Simulation summary

According to r²SCAN, ZnCdB4S8 [P-4, No. 81] has an energy of formation of -0.56 eV per atom.
According to r²SCAN+rVV10, Cs4I3F [I-4m2, No. 119] has an energy of formation of -2.05 eV per atom.
At the r²SCAN+rVV10 level, Cu2KI3 [Cmcm, No. 63] shows an energy of formation of -0.67 eV per atom.
At the r²SCAN level, LaRu3Zn2 [P6/mmm] shows an energy of formation of -0.14 eV per atom.
At the r²SCAN+rVV10 level, V2BiYO8 [I-4, No. 82] shows an energy of formation of -2.75 eV per atom.
According to r²SCAN+rVV10, Ti2Te2S [R-3m, No. 166] has an energy of formation of -1.14 eV per atom.
According to GGA-PBE, SnCs4O4 [C2/c, No. 15] has an energy of formation of -1.45 eV per atom.
At the r²SCAN+U level, VTiCs2Br6 [P-3m1, No. 164] shows an energy of formation of -1.67 eV per atom.
At the r²SCAN level, V3S4 [C2/m, No. 12] shows an energy of formation of -1.30 eV per atom.
At the r²SCAN+rVV10 level, Sn3Br2Cl4 [Amm2, No. 38] shows an energy of formation of -1.07 eV per atom.
At the r²SCAN level, Ag2K2GeSe4 [C2/c, No. 15] shows an energy of formation of -0.73 eV per atom.
At the HSEsol level, vacancy-ordered double perovskite Cs2SnBr6 [Fm-3m] shows an energy of formation of -1.38 eV per atom.